Crystal	Space group	Method	Mean distance from the Pr site to its 2 nearest neighbours [Å]
Al₂Ru₂Pr₂C	C2/m	PBEsol	2.703